Computed values

A C atom (bonded to 2 H, C and In) of intact adsorbed (3-dimethylaminopropyl)dimethylindium on Cu(111) (clean surface) (coverage 1.14 per nm²) was studied in PBEsol ΔSCF on r²SCAN+rVV10 geometries (remark: its lab check passed, but had no case like this; partly dissociated, with a bond stretched by over 18%; at best metastable, as a reacted form is lower), where its core-level C 1s binding energy (from the Fermi level, calibrated to one measured line) equals 283.06 eV.

Within RPBE ΔSCF on r²SCAN+rVV10 geometries, a C atom (bonded to 2 H, C and S) of intact adsorbed EtSH on Pd(111) (clean surface) (coverage 0.95 per nm²) (remark: its lab check passed, but had no case like this) is found to have a core-level C 1s binding energy (from the Fermi level, calibrated to one measured line) of 284.93 eV.